With SevenNet-l3i5 (machine-learned potential), we obtain for hexagonal AsN2SbTi4 [P-6m2, #187] (remark: doubtful: it relaxed to a cell whose proportions differ from the given one's by over 8%) a polycrystalline shear modulus in the Voigt-Reuss-Hill approximation of 46.37 GPa, a Young's modulus (Voigt–Reuss–Hill average) of 124.7 GPa, an elastic constant C11 of 214.7 GPa, an elastic constant C12 of 102.7 GPa, an elastic constant C13 of 96.48 GPa and an elastic constant C33 of 189.3 GPa. With r2SCAN+rVV10, we obtain for tetragonal LaAgW2O8 (silver lanthanum tungstate) [I-4, #82] a ΔEf of -2.49 eV per atom. Calculations on tetragonal CdHg2Te4Zn [P-4m2, #115] with PBEsol yield a ΔEf of -0.25 eV per atom. Calculations on trigonal Cd3Te4Zn [P3m1, #156] with r2SCAN+D3(BJ)-ATM yield an electron effective mass of 0.10 m₀. With MACE-MPA-0 (machine-learned potential), we obtain for tetragonal AlNaO4Sn [I-4, #82] (remark: without LO-TO splitting) a highest phonon wavenumber at q = 0 (without LO–TO splitting) of 751 cm-1. Calculations on orthorhombic CN2TaZr2 [Imm2, #44] with PET-OMAD-S (machine-learned potential) yield a lowest optical phonon frequency at Γ (imaginary shown as negative) of 138.4 cm-1. Calculations on K2TeO3 [P321] with MACE-MPA-0 (machine-learned potential) yield a ΔEf of -1.66 eV per atom. With r2SCAN0, we obtain for trigonal Al6AsP3Sb2 [P3m1, #156] (using the Ga6P3AsSb2 cell parameters) a computed smallest valence-to-conduction band gap at the same k-point of 2.266 eV. With PBEsol, we obtain for MoCr7 [I4/mmm] (-2% biaxial strain in the (001) plane) (remark: without LO-TO splitting) a highest phonon wavenumber at q = 0 (without LO–TO splitting) of 349 cm-1. Calculations on β-gallium(II) sulfide [P6_3/mmc, #194] with HSE06+D3(BJ) (remark: without LO-TO splitting) yield a highest phonon wavenumber at q = 0 (without LO–TO splitting) of 377 cm-1. Experimentally, it has a highest zone-centre phonon of 360.7 cm⁻¹ (β, 293 K, A1g, Raman-active modes, Raman scattering). With PBEsol, we obtain for monoclinic ScSeTe [Cm, #8] a lowest optical phonon frequency at Γ (imaginary shown as negative) of 72.81 cm-1. Calculations on cubic NbW [Fd-3m, #227] ([001] axis strained uniaxially by -2%) with PET-OMat-S (machine-learned potential) (remark: without LO-TO splitting) yield a highest phonon wavenumber at q = 0 (without LO–TO splitting) of 246 cm-1.